Simulation summary

formula & system & theory & mean length of its Mo-Mo bonds to the surface (before the kick) [Å] & QTAIM charge of the kicked Mo atom prior to the kick [e] & average Bader charge on the bonded Mo neighbours prior to recoil [e] \\
\hline
clean Mo(211) surface & recoil ejection of Mo from the surface, kick along the outward normal to the Mo atom, which has 8 Mo-Mo bonds to the surface and is outermost, 0.97 nm² cell at 0 K & DFT (r2SCAN) & 2.79 & -0.14 & 0.02 \\